First-principles data

Within PBE0@PBE, Ga4TeSe2S (P2/m) is found to have a computed smallest direct gap of 2.149 eV.
Within DFT (PBE), trigonal MgCd2Zn3S3Se3 (P31m, no. 157) is found to have a density of 4.443 g/cm³, a mean distance to the nearest neighbour of 2.474 Å, a lattice constant a of 7.042 Å, a lattice constant c of 6.774 Å, a mean distance from Mg to its 4 nearest neighbours of 2.509 Å and a mean distance from Cd to its 4 nearest neighbours of 2.602 Å.
orthorhombic Nb2SbO7F (Amm2, no. 38) was studied in SevenNet-0 (machine-learned potential), where its formation energy equals -2.17 eV/atom.
the (110) zinc-blende boron antimonide surface (7.4-Å-thick slab) was studied in r2SCAN+D3(BJ), where its surface energy equals 1.50 J/m2.
the (10-10) NiAs-type titanium(II) sulfide surface (11.0-Å-thick slab) was studied in DFT (PBE), where its density of states within about 0.2 eV of the Fermi level equals 0.814 states/eV per atom.
Within r2SCAN meta-GGA, the (100) orthorhombic LiC surface (Immm, no. 71) (9.1-Å-thick slab) is found to have a mean distance to the nearest neighbour of 1.712 Å, a distance between the film's outermost nuclei of 7.121 Å and a shortest distance between two atoms of 1.250 Å.
Within HSE06 hybrid DFT, In2GaN3 (P3m1) (remark: doubtful) is found to have a computed widest gap near the Fermi level of 0.954 eV.
the (11-20) rhombohedral Si2CGe surface (R3m, no. 160) (6.8-Å-thick slab) was studied in DFT (PBEsol), where its surface energy equals 0.66 J/m2.
Within DFT (PBE), InBiSb2Se2Te4 (Pm) is found to have a density of 6.169 g/cm³, a mean distance to the nearest neighbour of 2.906 Å, a lattice constant a of 7.399 Å, a lattice constant b of 4.275 Å, a lattice constant c of 10.69 Å and a β of the conventional cell of 100.5 °.
Within DFT (PBE), a neutral Sr self-interstitial (Sr(i)) in trigonal SrAl2Si2 (P-3m1, no. 164) (45 atoms per supercell) is found to have a density of states within about 0.4 eV of the Fermi level of 0.170 states/eV per atom.
Within DFT (PBE), cubic AgTe3 (Im-3m, no. 229) (remark: doubtful) is found to have a density of states within about 0.4 eV of the Fermi level of 0.519 states/eV per atom.
Within PBE+D3, an I dopant on a S site (IS) (6-fold site) in a sheet of antimony(III) sulfide (in-plane strain εxx = εyy = -0.5%, 16.7% I) (remark: doubtful) is found to have a net spin moment of the cell of 0.214 μB and a largest spin moment on one atom of 0.101 μB.
Neutral Li at an interstitial site (Li(i)) in rock-salt sodium hydride (32 atoms per supercell) was studied in DFT (PBEsol), where its largest shift of a host atom equals 0.396 Å.
the (0001) ω-zirconium surface (14.5-Å-thick slab) was studied in DFT-LDA, where its density of states within about 0.2 eV of the Fermi level equals 1.127 states/eV per atom.
Mg substituting for Al (next to 4 As) in In3Al2As4Sb (Cm) (1 in 6) was studied in SevenNet-0 (machine-learned potential), where its substitution energy equals -0.35 eV.
A (001) film of CrP (about 9 Å thick) was studied in DFT-LDA (remark: doubtful), where its computed band gap equals 0.00 eV.